Crystal; Case; Method; Remark; Initial-state O 1s binding-energy shift (relative to its element's mean in the defect-free film) [eV]; Initial-state O 1s binding-energy shift (relative to the same atom without the defect) [eV]
amorphous In-Ga-Zn oxide (In:Ga:Zn = 1:4:1); "O atom (bonded to 2 Ga and 1 Zn; 3.23 Å from the defect) at an O vacancy (charge +2; the missing O was bonded to 2 Ga and 1 Zn; nearest metals Ga at 2.3 Å, Zn at 2.4 Å, Ga at 2.6 Å, Ga at 3.5 Å and Ga at 3.6 Å)"; r2SCAN; "not checked against measurements; a learned potential made the glass; without the cell's charged background, about 0.2 eV higher per unit of positive charge; with the core hole its sign may differ"; -0.30; 0.09
non-crystalline In-Ga oxide of metal composition In:Ga = 1:5; "O atom (bonded to 3 Ga; 3.79 Å from the defect) at interstitial H (charge +1; as a hydroxyl; nearest metals Ga at 2.4 Å, Ga at 2.5 Å, Ga at 2.7 Å, Ga at 2.7 Å and In at 3.5 Å)"; r2SCAN; "not checked against measurements; a learned potential made the glass; includes a lasting rearrangement of the glass; without the cell's charged background, about 0.2 eV higher per unit of positive charge; with the core hole its sign may differ"; -0.18; -0.01
non-crystalline In-Ga oxide of metal composition In:Ga = 1:2; "O atom (bonded to 1 In and 2 Ga; 2.87 Å from the defect) at an O vacancy with one H 2.3 Å away (charge -1; as H on metal; the missing O was bonded to 1 In and 3 Ga; the metals nearest to the vacant site are Ga at 1.6 Å, Ga at 1.7 Å, Ga at 2.3 Å, In at 2.7 Å and Ga at 3.3 Å)"; r2SCAN; "not checked against measurements; a learned potential made the glass; metals trap two of the electrons, and in HSE06 such forms are almost never as stable as charge +1; without the cell's charged background, about 0.2 eV higher per unit of positive charge; with the core hole its sign may differ"; -0.29; -0.05
non-crystalline In-Zn oxide of metal composition In:Zn = 1:5; "O atom (bonded to 4 Zn; 3.55 Å from the defect) at an O vacancy (charge 0; the missing O was bonded to 2 In and 2 Zn; nearest metals In at 1.7 Å, Zn at 1.9 Å, Zn at 2.1 Å, In at 2.9 Å and Zn at 3.2 Å)"; r2SCAN; "not checked against measurements; a learned potential made the glass; it may ionize in a larger cell; with the core hole its sign may differ"; 0.19; 0.11
a-In–Ga–Zn–O with cation ratio In:Ga:Zn = 1:3:2; "O atom (bonded to 1 Ga and 2 Zn; 3.14 Å from the defect) at interstitial H (charge -1; as H on metal; nearest metals Zn at 1.8 Å, In at 2.0 Å, Zn at 2.0 Å, Ga at 3.1 Å and Zn at 3.6 Å)"; r2SCAN; "not checked against measurements; a learned potential made the glass; usually not the lowest form at this charge; includes a lasting rearrangement of the glass; without the cell's charged background, about 0.2 eV higher per unit of positive charge; with the core hole its sign may differ"; -0.13; 0.14
amorphous Ga₂O₃ (a-Ga₂O₃); "O atom (bonded to 3 Ga; 3.97 Å from the defect) (the higher in shift of 2 such) at an O vacancy holding one H (charge -1; as H on metal; the missing O was bonded to 3 Ga; nearest metals Ga at 1.7 Å, Ga at 1.9 Å, Ga at 2.1 Å, Ga at 3.1 Å and Ga at 3.3 Å)"; r2SCAN; "not checked against measurements; a learned potential made the glass; metals trap two of the electrons; includes a lasting rearrangement of the glass; without the cell's charged background, about 0.2 eV higher per unit of positive charge; with the core hole its sign may differ"; 0.36; -0.14
amorphous In-Ga oxide (In:Ga = 2:1); "O atom (bonded to 3 In and 1 Ga; 3.15 Å from the defect) at interstitial H (charge -1; as a hydroxyl; nearest metals In at 2.5 Å, Ga at 2.7 Å, In at 2.8 Å, In at 2.8 Å and Ga at 2.9 Å)"; r2SCAN; "not checked against measurements; a learned potential made the glass; it may ionize in a larger cell; metals trap two of the electrons, and in HSE06 such forms are almost never as stable as charge +1; includes a lasting rearrangement of the glass; without the cell's charged background, about 0.2 eV higher per unit of positive charge; with the core hole its sign may differ"; -0.74; -0.25
amorphous InGaZnO₄ (a-InGaZnO₄); "O atom (bonded to 2 In and 2 Zn; 3.99 Å from the defect) at an O vacancy with one H 2.6 Å away (charge -1; as H on metal; the missing O was bonded to 1 In, 1 Ga and 1 Zn; the metals nearest to the vacant site are In at 1.5 Å, Ga at 1.6 Å, Ga at 2.6 Å, Ga at 3.5 Å and Ga at 3.6 Å)"; r2SCAN; "not checked against measurements; a learned potential made the glass; the structure isn't a minimum in HSE06; metals trap two of the electrons, and in HSE06 such forms are almost never as stable as charge +1; without the cell's charged background, about 0.2 eV higher per unit of positive charge; with the core hole its sign may differ"; 0.11; -0.39